Simulation summary

1. Nb8V (space group I4/mmm), -0.8% uniaxial strain along [001]: DFT (PBEsol) atomic volume 17.0 Å³/atom